First-principles data

## CoGe (Pm-3m)
r²SCAN results
elastic modulus C12: 127.7 GPa
elastic modulus C44: 24.84 GPa
largest single-site spin moment (m_max): 0.997 μB
Poisson's ratio (Voigt–Reuss–Hill average): 0.398
v_L (polycrystal): 4.993 km s⁻¹
S-wave velocity of the polycrystalline material: 2.053 km s⁻¹

## PtRhCu2 (I-4m2)
GGA-PBEsol results
elastic modulus C12: 201.2 GPa
elastic modulus C13: 195.6 GPa
elastic modulus C33: 293.4 GPa
elastic modulus C44: 111.0 GPa
largest single-site spin moment (m_max): 0.204 μB
direction-averaged ω_p: 4.009 eV